First-principles data

Calculations on Cs4CuAgAs2 (space group #12) with HSE06 (remark: doubtful: it includes the strain energy of another functional's geometry) yield an E_form of -0.40 eV atom⁻¹.